When Sc2PuBr6 in C2/m is calculated with HSE06, the calculated E_gap is 0.6 eV.
We ran r²SCAN+rVV10 on Sr2RhPt3Bi4 in P-4m2 and found that its ε″ (interband, 3 eV) is 10 and its ε″ (interband, 5 eV) is 8.4.
We ran r2SCAN on TiFe2Zn in P4/mmm and found that its ε″ (interband, 0.5 eV) is 53, its ε″ (interband, 0.75 eV) is 42, its ε″ (interband, 1 eV) is 35, its ε″ (interband, 1.25 eV) is 32, its ε″ (interband, 1.5 eV) is 28 and its ε″ (interband, 2 eV) is 24.
When Ti4GaC2Sb in P-6m2 is calculated with r2SCAN, the ε1 at 633 nm is -3.1 and the absorptive part ε2 of the complex permittivity for 633 nm light is 18.
When La7TcBr12 in R-3 is calculated with r²SCAN+rVV10, the total magnetic moment per atom is 0.0 μ_B/atom.
When Sn2TeS in Pmc21 is calculated with HSE06, the calculated E_gap is 0.4 eV.
When Ba3PdIn2 in C2/c is calculated with r2SCAN, the cell volume per atom is 38 A^3/atom.
When PdSb2O6 in P-31m is calculated with r²SCAN shifted to the HSE06 gap, the ordinary refractive index at 589 nm is 2.24 and the RI at 589 nm (along c) is 2.25.